Calculated properties

We ran DFT-HSE06 on ordered In$_{0.5}$Ga$_{0.5}$As [No. 65] (remark: doubtful: it includes the strain energy of another functional's geometry) and found that its excess enthalpy over a mechanical mixture of P42/mnm InAs and P42/mnm GaAs is 13.80 meV per atom.